compound, symmetry, system, method, remark, result
rutile SnO2, P42/mnm, "Nb on Sn's site, charge +1, no free-carrier scattering, 1e20 defects/cm³, averaged over directions", HSE06 (partly with r2SCAN force constants) + T-matrix and Boltzmann transport, the same calculation in r2SCAN missed its lab check on dopants that give free carriers; the defect's scattering is probably a little low; the change in the bonds probably reaches beyond the atoms calculated, lattice thermal conductivity at 300 K (free paths limited by boundaries to 20 nm) 11.2 W/(m K); lattice thermal conductivity at 300 K (free paths limited by boundaries to 100 nm) 20.8 W/(m K); lattice thermal conductivity at 300 K (free paths limited by boundaries to 1000 nm) 32.6 W/(m K)
amorphous 3:1:2 indium-gallium-zinc oxide, -, "In atom (bonded to 5 O and 1 H; to 6 O without the defect; 1.95 Å from the defect) at an O vacancy holding one H (charge +1; as H on metal; the missing O was bonded to 2 In and 2 Zn; nearest metals Zn at 1.9 Å, In at 2.1 Å, In at 2.9 Å, Zn at 3.1 Å and Ga at 3.1 Å)", LAK on r2SCAN geometries, "such values missed their lab check, which had only other elements; a learned potential made the glass", quadrupole coupling C_Q of ¹¹⁵In -167 MHz
the gas-phase dissociative electron attachment e⁻ + C5F12 → CF3CFCF2CF2CF3 + F⁻, -, parent molecule: perfluoropentane, r2SCAN-D4//ωB97X-D3(BJ), not checked against measurements, thermochemical threshold energy at 0 K 1.45 eV
a Ga dangling bond (backed by three N) near the interface of SiO2 on the polar faces of Al0.25Ga0.75N, -, "0.6 Å into the Al0.25Ga0.75N from interface 1, the metal face, (0001), of Al0.25Ga0.75N against SiO2, total charge 0, reaction: Ga• + H2O → Ga-OH + H", DFT (r2SCAN), "one path at one site in one model; the released atom ends up bonded, not free; may include a change elsewhere in the stack; the products have a lower arrangement; not checked against measurements", energy of the final state relative to the neutral dangling bond alone and H2O in the gas 0.04 eV
the reaction SiH4* + Cl* → SiH3* + HCl* on Si-terminated NbSi2(10-12), -, -, r2SCAN+rVV10//rev-vdW-DF2, not checked against measurements, reaction energy (each species adsorbed separately) 1.25 eV
Ge-doped polar orthorhombic Hf0.5Zr0.5O2 (Pca2₁) with Ge on 6.25% of cation sites, -, "(111) film with ε_xx = ε_yy = +2% in the film plane, one quasirandom Hf15Zr15Ge2O64 supercell, monodomain, index 1 for the long axis, index 3 for the polarization direction relative to fluorite", DFT (LDA), not checked against measurements; functionals disagree widely, "piezoelectric constant d33,f of a clamped film (along its normal) 0.35 pm/V"
glassy phosphosilicate network of composition Si32P4O74 with 0.125 P atoms per Si, -, "one NH3 molecule, at one cell's bottleneck, in a ring of 8 Si, 1 P and 9 O atoms, centred 1.62 Å from the nearest atom of the undisturbed glass, closest contact N to Si 1.88 Å, at the transition state", r2SCAN+rVV10, the glass is a bond-switching model; a lower path may be missing, harmonic wavenumber of the guest with the glass held still (highest mode) 3510 cm-1; harmonic wavenumber of the guest with the glass held still (2nd highest mode) 3400 cm-1; harmonic wavenumber of the guest with the glass held still (3rd highest mode) 3280 cm-1; harmonic wavenumber of the guest with the glass held still (4th highest mode) 1660 cm-1; harmonic wavenumber of the guest with the glass held still (5th highest mode) 1600 cm-1; harmonic wavenumber of the guest with the glass held still (6th highest mode) 1410 cm-1
gaseous SnMe(vinyl), -, name: methyl(vinyl)tin, CCSD(T)//ωB97X-D3(BJ), not checked against measurements, vertical ionization energy 8.15 eV; adiabatic ionization energy 7.80 eV; vertical electron affinity 0.77 eV; adiabatic electron affinity 0.92 eV; anion vertical detachment energy 0.93 eV
Ta-doped rutile TiO2 (4 Ta on Ti sites and 1 Ti vacancy per 16 formula units), -, "configuration: lowest energy found, geometry: stress-free, space group: F222, axes: ideal rutile with a ≤ b, single domain, 0 K, fixed strain", DFT (LDA), the same calculation in r2SCAN+rVV10 missed its lab check; the rutile cell can't hold a distortion that may lower it; functionals disagree on whether it's polar; undoped rutile TiO2 comes out much too soft, mean static permittivity 184; static permittivity along a 197; static permittivity along b 197; static permittivity along c 159
hydrogen-passivated Si0.5Ge0.5(100)-2×1 surface with a single H bonded to every dimer atom, -, "etch step (*Si)2Si(OH)2 + H2O(g) → (*Si)Si(OH)3 + *SiH (H2O breaking the Si-Si back bond; once the site has reacted with 1 H2O), target Si starting with two Si–O bonds (1.64, 1.65 Å) and two Si–Si bonds (2.36, 2.36 Å), 2.36 Å bond severed, in-plane cell area 1.22 nm²", HSE06-D3(BJ)//r2SCAN+rVV10, not checked against measurements; one random arrangement of the alloy, adsorption energy before reaction (negative if bound) -0.50 eV; reaction energy (from the separated reactants to the product) -0.77 eV
OH-terminated amorphous HfO2 (6.7 OH nm⁻²), -, "(cyclopentadienyl)trimethoxohafnium adsorbed on a full inhibitor layer of bis(dimethylamino)dimethylsilane (bound by SiMe2(NMe2)2 + H* → SiC4H12N* + C2H7N; 1.7 per nm²), A = 1.19 nm² per cell", rev-vdW-DF2//r2SCAN+rVV10, not checked against measurements; one patch of a glass that a learned potential made, molecular adsorption energy (negative if bound) -0.70 eV
second reaction intermediate for cleavage of the Si–N bond in Si(NHSiH3)(NH2)2-NH2 (silicon nitride cluster model) by OH⁻ in aqueous solution, -, "3 further explicit waters, etchant at 1 mol/L, associative path; at this point: adduct", ωB97M-V/SMD//B3LYP-D4, -, Si-N Wiberg bond order (bond to the leaving group) 0.39; intrinsic atomic orbital charge on the central Si 1.71 e; intrinsic atomic orbital charge on the leaving N -0.78 e; Si-O Wiberg bond order (new bond) 0.56
bare Ru(0001), -, "C atom (bonded to 3 H and O) of intact adsorbed SiMe3(OMe), coverage 0.99 per nm²", r2SCAN+rVV10, -, shortest bond length C-H 1.09 Å; longest bond length C-H 1.10 Å; bond length C-O 1.44 Å; height above the adsorbate-free surface's top heavy atom 2.8 Å
the reaction AlH2(N(CH3)3)* → AlH2* + N(CH3)3* on Al/Co-terminated CoAl(110), -, -, r2SCAN+rVV10//rev-vdW-DF2, the same calculation in rev-vdW-DF2 missed its lab check; the slab's lower magnetic state isn't used, activation barrier from the adsorbed reactant 0.99 eV
an O vacancy holding one H in amorphous Ga-Zn oxide (Ga:Zn = 1:2), -, -, DD-PBE0, a learned potential made the glass; not checked against measurements, "standard deviation over sites of the reaction energy per H of filling the vacancy from H2 gas (charge 0 when empty and +1 when filled, Fermi level at the conduction band minimum) 0.28 eV; standard deviation over sites of the reaction energy per H of filling the vacancy from H2 gas (charge +2 when empty and +1 when filled, Fermi level at the conduction band minimum) 0.39 eV"
gaseous Ti(NH2)2, -, name: diamidotitanium, CCSD(T)//ωB97X-D3(BJ), not checked against measurements; spin-contaminated, vertical electron affinity 0.46 eV; adiabatic electron affinity 0.53 eV; anion vertical detachment energy 0.53 eV
tetragonal (P42/nmc) Hf0.5Zr0.5O2 with Ga on 6.25% of the cation sites and compensating vacancies on 1.56% of the O sites, -, "clamped to the polar phase's (111) plane at +3% biaxial strain, in its own lowest orientation, one quasi-random Hf15Zr15Ga2O63 cell", r2SCAN+rVV10, "the tetragonal cell is distorted, and is tetragonal only on average", effective coordination number of O 3.1; mean bond length of O 2.115 Å
the gas-phase dissociation S(OH)(OiPr) → S(OH) + OiPr, -, -, PBE0-D3(BJ)//ωB97X-D3(BJ), not checked against measurements, bond dissociation energy at 0 K 2.68 eV
an O vacancy with added 2 H near the interface of amorphous SiO2 on amorphous InGaZnO4, -, 3.3 Å into the amorphous InGaZnO4 from interface 1, DFT (r2SCAN), one site in one model; includes a wider rearrangement of the stack; a lower structure may be missing; the passivant doesn't stay bonded at the defect; an unsure charge correction; not checked against measurements, binding energy (positive if bound) relative to 2 separate atoms of interstitial H 6.0 Å into the amorphous InGaZnO4 (Fermi level at the VBM of amorphous InGaZnO4) -0.60 eV; binding energy (positive if bound) relative to 2 separate atoms of interstitial H 6.0 Å into the amorphous InGaZnO4 (Fermi level at mid-gap of amorphous InGaZnO4) -0.60 eV; binding energy (positive if bound) relative to 2 separate atoms of interstitial H 6.0 Å into the amorphous InGaZnO4 (Fermi level at the CBM of amorphous InGaZnO4) -0.60 eV
"Si(100)-(2×1) with two Cl atoms per dimer, one at each end", -, "surface Si atom (bonded to 3 Si, and to C of the adsorbate; 1.9 Å below the adsorbate-free surface's top heavy atom) beside reacted InMe3 (split into C2H6ClIn (with Cl from the slab, with no bond to the surface) and CH3 (on Si)), at a coverage of 0.85/nm²", r2SCAN ΔSCF on r2SCAN+rVV10 geometries, "its lab check passed, but had no case like this; other products may be lower", "core-level Si 2p3/2 binding energy (from the vacuum level of the adsorbate-free surface, calibrated to one measured line) 105.13 eV; core-level Si 2p3/2 binding-energy shift (relative to the substrate's own line) 0.20 eV; initial-state part of the Si 2p3/2 shift (relative to the substrate's own line) -0.01 eV; final-state (screening) part of the Si 2p3/2 shift (relative to the substrate's own line) 0.21 eV"
"one Ti atom on free-standing monolayer 1T-PtS2 with two S vacancies, one in each face and as close as they can be", -, -, HSE06+rVV10 on r2SCAN+rVV10 geometries, the same calculation in r2SCAN+rVV10 missed its lab check; the empty opening is metastable; a lower state that displaces an atom of the sheet isn't counted, "binding energy (at its deepest site, against the free atom, positive if bound) 5.95 eV"
"O vacancy near the SiO2/strained-Si0.5Ge0.5(001) interface, strain set by Si", -, "in a-SiO2, 0.7 Å from interface 2, site bonded to 2 Si, E_F at the Si0.5Ge0.5 VBM, referenced to molecular O2", DFT (r2SCAN), one site in one model; not checked against measurements, formation energy (charge +2) 8.60 eV; formation energy (charge +1) 7.98 eV; formation energy (charge 0) 5.72 eV
"H2O impurity (one molecule, intact or as two OH) in amorphous InGaZnO4 from a 270 K/ps quench", -, "at a site beside a void where it rests at charge 0 as two hydroxyls, with O bonded to Ga at 1.85 Å, In at 2.09 Å, and O bonded to Zn at 1.96 Å, Zn at 2.01 Å, Zn at 2.15 Å, Fermi level at the conduction band minimum, against water vapour", hybrid DFT (HSE06), "a learned potential made the glass; not checked against measurements, and a related check on crystals missed; without dispersion; one site in one model", formation energy (charge 0) -1.84 eV
gaseous YCl3(SMe2)⁻, -, "doublet, in loosely held pieces, anion of: trichloro(dimethyl sulfide)yttrium", ωB97X-D3(BJ), -, zero-point energy 2.010 eV